Simulation summary

We ran HSE06 on the (331) InWO4 surface (Cmmm) (O termination above InWO2, from the bulk band edges) and found that its E_vac − E_VBM is 6.44 eV.
We ran r2SCAN+rVV10 on the (11-1) AgInSeS surface (Cc) (S termination above In, from the bulk band edges) and found that its E_vac − E_VBM is 5.90 eV.
We ran HSE06 on the (2-1-11) BiB2O4F surface (P3_2) (O termination above O and O, from the bulk band edges) and found that its E_vac − E_VBM is 8.10 eV.
When the (11-20) Ba3GdInS6 surface (R-3c) (2 Ba termination above 2 S, from the bulk band edges) is calculated with HSE06, the E_vac − E_VBM is 4.63 eV.